[r2SCAN] Ag7In2Sn2 (space group C2/m), 119Sn Mössbauer spectrum: Sn isomer shift relative to CaSnO3 or SnO2 = 2.47 mm/s, ΔEQ(Sn) = 0.63 mm/s, EFG Vzz (Sn) = -7.35 ×10²¹ V/m², (Vxx − Vyy)/Vzz at the Sn site = 0.47
[r2SCAN] Zn3GaAl (space group P63mc): zinc 3d density of states at the Fermi energy per eV per zinc atom = 0.009, gallium 4s density of states at the Fermi energy per eV per gallium atom = 0.11, gallium 4p density of states at the Fermi energy per eV per gallium atom = 0.24, aluminum 3p density of states at the Fermi energy per eV per aluminum atom = 0.26
[r2SCAN] triclinic C12H21ClN2O (space group #2): electronic band gap at the r2SCAN level without SOC = 4.16 eV
[r2SCAN] trigonal V2TlCs3O8 (space group #164): density-of-states mass of conduction electrons = 20 mₑ, Nc at 300 K = 2.2e+21 cm^-3, energy separation to the next conduction band = 1.16 eV, hole eff. mass = 3.9 mₑ, hole density-of-states effective mass = 12 mₑ, valence band effective density of states Nv at 300 K = 1.1e+21 cm^-3